r2SCAN+rVV10 predicts that the reaction O-ZnEt* + H2O → O-Zn(OH)* + C2H6 (co-reactant's ligand exchange; following O-H* + ZnEt2 → O-ZnEt* + C2H6; the grafted Zn is bonded to one O and one OH of the surface) on hydroxylated wurtzite ZnO(0001) (5.6 bridging OH nm⁻²) (1.08 nm² cell) (remark: the polar slab has an unscreened field) has a Bader partial charge of the reacting zinc atom at the transition state of 1.19 e, a Bader partial charge of the reacting carbon atom at the transition state of -0.36 e, a Bader partial charge of the reacting oxygen atom at the transition state of -1.24 e and a Bader partial charge of the reacting hydrogen atom at the transition state of 0.42 e.